formula & space group & method & mean density of states in a window of roughly ±0.2 eV centred on EF [states/eV per atom] & Fermi velocity averaged over the Fermi surface [10⁵ m/s] \\
\hline
cubic LiNi2Si & Fm-3m & AM05 & 0.567 & 5.207 \\